Simulation summary

Q: What does HISS give for Cu substituting for Pt (4-fold site) in Ca2TiPt3Si4 [C222] (1 in 9)?
A: The density of states within about 0.4 eV of the Fermi level is 0.321 states/eV per atom.

Task: estimate the r²SCAN result for substitutional Zr in body-centered cubic gold (1 of 32 replaced).
Answer: density of states within about 0.4 eV of the Fermi level 0.271 states/eV per atom